{"formula": "dissociative electron attachment to gas-phase WHF4 yielding WF4⁻ + H", "xc": "B2GP-PLYP-D3(BJ)//ωB97X-D3(BJ)", "remark": "not checked against measurements", "thermochemical threshold energy at 0 K [eV]": 0.26}
{"formula": "the gas-phase dissociative ionization e⁻ + SnFCl3 → SnFCl2 + Cl⁺ + 2 e⁻", "xc": "B2GP-PLYP-D3(BJ)//ωB97X-D3(BJ)", "remark": "not checked against measurements", "thermochemical threshold energy at 0 K [eV]": 16.39}
{"formula": "gas-phase dissociative electron attachment e⁻ + GaCl(OEt) → GaCl⁻ + OEt", "xc": "CCSD(T)//ωB97X-D3(BJ)", "remark": "not checked against measurements; a structure keeps a stray imaginary mode", "thermochemical threshold energy at 0 K [eV]": 1.33}
{"formula": "Cl⁺ fragment ion production via e⁻ + GaCl2(NH3) → GaCl(NH3) + Cl⁺ + 2e⁻ in the gas phase", "xc": "CCSD(T)//ωB97X-D3(BJ)", "remark": "not checked against measurements", "thermochemical threshold energy at 0 K [eV]": 15.44}